Simulation summary

[PET-OMAD-S (machine-learned potential)] In2AlP2As in No. 139: mean atomic volume = 19.6 Å3/atom
[PBEsol+DMFT] Bi2VAlO6 in No. 123: computed band gap Eg = 0.00 eV
[DFT (LDA)] As2Te3 in No. 167: D(E) averaged from about 0.2 eV below to about 0.2 eV above EF = 0.171 states/eV per atom
[PBE0-1/3] C22H14N2O2S in No. 15, (100) in-plane biaxial strain of +0.8%: computed direct band gap = 3.835 eV
[DFT (LDA)] Hf2NiAl3 in No. 166: computed band gap Eg = 0.00 eV
[DFT (r2SCAN)] CuSbSn in No. 166: computed band gap Eg = 0.00 eV
[optPBE-vdW] SrMnIrAs2 in No. 22, uniaxial strain ε = +0.8% along [001]: computed band gap Eg = 0.00 eV
[DFT (r2SCAN)] PbCdSn2Se4 in No. 3 (remark: doubtful: it includes the strain energy of another functional's geometry): energy per atom referenced to the I4/mmm atomic arrangement = 3.123 meV atom⁻¹